DFT results

Calculations on a shorted capacitor of polar (Pca21) Hf0.5Zr0.5O2 (111) between Rh(111) electrodes (6 cation planes thick, ordered alloy, fcc Rh strained to fit the film, abrupt single-domain model, polarization counted from cubic fluorite, polarized from bottom to top, with one O vacancy just under cation plane 3 from the bottom (by its place in the cubic fluorite), on a site that is threefold in the bulk, one per 45 Å², neutral cell, planes counted from the interface that the polarization points away from) with r²SCAN+rVV10 (remark: not checked against measurements; the defect may be spread over several sites) yield a density of states at the Fermi level in cation plane 1 of 0.067 per eV per cation, a density of states at the Fermi level in cation plane 2 of 0.0037 per eV per cation, a density of states at the Fermi level in cation plane 3 of 0.00017 per eV per cation, a density of states at the Fermi level in cation plane 4 of 0.00024 per eV per cation, a density of states at the Fermi level in cation plane 5 of 0.0047 per eV per cation and a density of states at the Fermi level in cation plane 6 of 0.080 per eV per cation. Calculations on a metal-ferroelectric-metal stack of (001)-oriented P4mm PbTiO3 and Al(001) electrodes at zero bias (16 cation planes thick, ending in TiO2 below and PbO above, fcc Al strained to fit the film, abrupt single-domain model, polarized away from the top interface, planes counted from the interface that the polarization points away from) with r²SCAN+rVV10 (remark: not checked against measurements; an electrode reconstructed) yield a density of states at the Fermi level in cation plane 1 of 0.038 per eV per cation, a density of states at the Fermi level in cation plane 2 of 0.014 per eV per cation, a density of states at the Fermi level in cation plane 3 of 0.0017 per eV per cation, a density of states at the Fermi level in cation plane 4 of 0.0016 per eV per cation, a density of states at the Fermi level in cation plane 5 of 0.00040 per eV per cation and a density of states at the Fermi level in cation plane 6 of 0.026 per eV per cation. With r²SCAN+rVV10, we obtain for a shorted capacitor of wurtzite Al0.67Sc0.33N (0001) on Mo(110) and under W(110) (8 cation planes thick, ordered alloy with zigzag chains of the rarer cation, bcc Mo and bcc W strained to fit the film, abrupt single-domain model, polarized toward the top interface, planes counted from the interface that the polarization points away from) (remark: not checked against measurements) a density of states at the Fermi level in cation plane 1 of 0.042 per eV per cation, a density of states at the Fermi level in cation plane 2 of 0.0044 per eV per cation, a density of states at the Fermi level in cation plane 3 of 0.00055 per eV per cation, a density of states at the Fermi level in cation plane 4 of 9.2e-05 per eV per cation, a density of states at the Fermi level in cation plane 5 of 0.00023 per eV per cation and a density of states at the Fermi level in cation plane 6 of 0.0011 per eV per cation. Calculations on a ferroelectric Pca2_1 ZrO2(111) film sandwiched between Ru(0001) electrodes under short-circuit conditions (6 cation planes thick, hcp Ru strained to fit the film, abrupt single-domain model, polarization counted from cubic fluorite, with 1/2 O removed and 1/2 F added for each outermost cation at its top interface, polarized toward the top interface, planes counted from the interface that the polarization points away from) with r²SCAN+rVV10 (remark: not checked against measurements) yield a density of states at the Fermi level in cation plane 1 of 0.094 per eV per cation, a density of states at the Fermi level in cation plane 2 of 0.0051 per eV per cation, a density of states at the Fermi level in cation plane 3 of 0.00029 per eV per cation, a density of states at the Fermi level in cation plane 4 of 0.00030 per eV per cation, a density of states at the Fermi level in cation plane 5 of 0.0068 per eV per cation and a density of states at the Fermi level in cation plane 6 of 0.16 per eV per cation. With r²SCAN+rVV10, we obtain for a shorted capacitor of tetragonal (P4mm) PbTiO3 (001) on SrO-ended SrRuO3(001) and under Au(001) (17-cation-plane film with TiO2 terminations, cubic-perovskite SrRuO3 and fcc Au matched to the film in-plane lattice, sharp interfaces, single domain, P pointing toward the bottom interface, planes counted from the top) (remark: not checked against measurements; the top electrode is strained by up to 5.7%) a density of states at the Fermi level in cation plane 1 of 0.019 per eV per cation, a density of states at the Fermi level in cation plane 2 of 0.0069 per eV per cation, a density of states at the Fermi level in cation plane 3 of 0.0019 per eV per cation, a density of states at the Fermi level in cation plane 4 of 0.00039 per eV per cation, a density of states at the Fermi level in cation plane 5 of 0.00012 per eV per cation and a density of states at the Fermi level in cation plane 6 of 3.8e-05 per eV per cation.